{"compound": "RuCl4 adsorbed on Ru(0001) with an H precoverage of 11.8 nm⁻²", "system": "slab area 1.02 × 10⁻¹⁴ cm² per cell", "method": "optB88-vdW//rev-vdW-DF2", "remark": "the same calculation in rev-vdW-DF2 missed its lab check on clean surfaces; it may split as it lands", "ΔΔE_ads vs. clean surface (positive = weaker binding) [eV]": 2.13}